[TM] MnPt₂Ni₃ intermetallic (Pmmm), at a pressure of 12 GPa: DOS within ~0.2 eV of EF = 1.329 states/eV per atom, spin polarisation near the Fermi level = 3.28 %, largest local spin magnetic moment μ_spin = 3.040 μ_B
[r²SCAN-L] tungsten gallium carbide (W₂GaC) (R3̄m), in the Nb₂GaC lattice: DOS within ~0.2 eV of EF = 0.958 states/eV per atom, Fermi velocity averaged over the Fermi surface = 3.787 10⁵ m/s
[PET-MAD-S 1.6 (machine-learned potential)] VNiAs (Pnma), +3% uniaxial strain along [100]: cell volume per atom = 12.9 A^3/atom
[mBEEF] lithium magnesium titanium sulfide (Li₂MgTiS₄) (I4̄) (remark: doubtful: it includes the strain energy of another functional's geometry): enthalpy of formation = -1.53 eV per atom